{"compound": "CaPdBN (1 0 0)", "space_group": "P4/nmm", "system": "13.1-Å-thick slab", "method": "HISS", "E_vac − E_VBM [eV]": 3.32}
{"compound": "ordered Zr₀.₆Ti₀.₄S₂", "space_group": "C2/m", "system": "sheet, 1L", "method": "HISS", "E_vac − E_VBM [eV]": 7.26}